Simulation summary

Calculations on a (001)-oriented surface of LuNi4P2 (P42/mnm) (3.5 Å film) with PBE (remark: doubtful) yield a density of states within about 0.2 eV of the Fermi level of 0.769 states/eV per atom. Calculations on a (110)-oriented surface of zinc blende ZnS (9.5 Å film) with RPBE yield a surface energy of 0.42 J/m2. With PBE+D3(BJ), we obtain for a sheet of tetragonal FeTe (P4/nmm) (1 layer) a largest spin moment on one atom of 1.892 μB. With PBE, we obtain for a (010)-oriented surface of SnGeO4 (P21/c) (5.0 Å film) an ionization energy of 7.60 eV.